formula	space group	system	method	remark	formation energy [eV/atom]	measured
AlYAg2	Fm-3m	-	DFT (PBEsol)	-	-0.37	-
A-type Lu$_{2}$O$_{3}$	-	-	MACE-MPA-0 (machine-learned potential)	-	-3.77	Lu2O3 (body-centred cubic, Ia-3): formation enthalpy -448.9 kcal/mol, or -3.893 eV/atom (298.15 K)
MoCr$_{5}$	Cmmm	-	DFT (PBEsol)	-	0.06	-
MgZrNi$_{4}$	F$\bar{4}$3m	-	r2SCAN meta-GGA	-	-0.38	-
MnSnNi$_{6}$	P4/mmm	(1,1) superlattice	DFT-LDA	-	-0.12	-
Sr$_{2}$MnZnO$_{2}$S$_{2}$	P3m1	-	TM	-	-1.84	-
CsRbAg$_{2}$Cd$_{2}$Se$_{4}$	P$\bar{4}$m2	(2,2) superlattice	MACE-MPA-0+D3(BJ) (machine-learned potential)	-	-0.69	-
Mg$_{2}$LiY	P4/mmm	(3,3) superlattice	HSE06 hybrid DFT	-	-0.08	-
VMoWSi$_{3}$C$_{6}$	P3m1	(2,2) superlattice	DFT (PBEsol)	-	0.19	-
V$_{6}$GaIr	F4$_{1}$32	(2,2) superlattice	MACE-MPA-0 (machine-learned potential)	-	-0.36	-
WAl$_{5}$	P6$_{3}$22	-	BLYP	-	-0.17	-
TiMoCu	P4/nmm	-	HSE06 hybrid DFT	-	-0.15	-
HfNbSi	Ima2	-	DFT (PBEsol)	-	-0.72	-
CaCuAuSn$_{2}$	P2/c	(2,2) superlattice	DFT (PBEsol)	-	-0.43	-
LaScAg$_{2}$Cd$_{2}$P$_{4}$	P3m1	(1,1) superlattice	PET-OMat-S (machine-learned potential)	-	-0.61	-
Ag2AlGaO4	P-3m1	1 + 1 superlattice	RPA@r²SCAN	-	-1.82	-
Ta$_{2}$Rh$_{2}$Cu$_{2}$Ni$_{3}$Pt$_{3}$	R3m	(1,1) superlattice	HSE06 hybrid DFT	-	-0.16	-
Ti$_2$CdZnO$_6$	R3, no. 146	m/n superlattice, m = 2, n = 2	WC	doubtful: it includes the strain energy of another functional's geometry	-2.48	-
Zn$_{2}$VS$_{4}$	I$\bar{4}$	-	SCAN	doubtful: it includes the strain energy of another functional's geometry	-0.87	-
BaC$_{2}$	C2/m	-	r2SCAN meta-GGA	-	-0.17	BaC2 (I4/mmm): formation enthalpy -0.26 eV/atom (298 K)
TiPtIn	P6$_{3}$/mmc	-	DFT-LDA	doubtful: it includes the strain energy of another functional's geometry	-0.60	-
RbCs$_{2}$Cu$_{3}$P$_{2}$	R$\bar{3}$m	-	PET-OMat-S+D3(BJ) (machine-learned potential)	-	-0.23	-
NbSiAs	P4/nmm	-	DFT (PBEsol)	-	-0.69	-
Ti3Nb3Si2	Pmm2	1 + 1 superlattice	r2SCAN meta-GGA	-	-0.36	-